{"formula": "InGaZnO4 quenched into the amorphous state at 270 K ps⁻¹", "case": "Zn atom (bonded to 4 O at 2.00 to 2.10 Å), non-defective cell, melt-quench realization 5", "xc": "LAK on r²SCAN geometries", "remark": "such values missed their lab check; a learned potential made the glass", "⁶⁷Zn quadrupole coupling C_Q (eQV_zz/h) [MHz]": 15.9}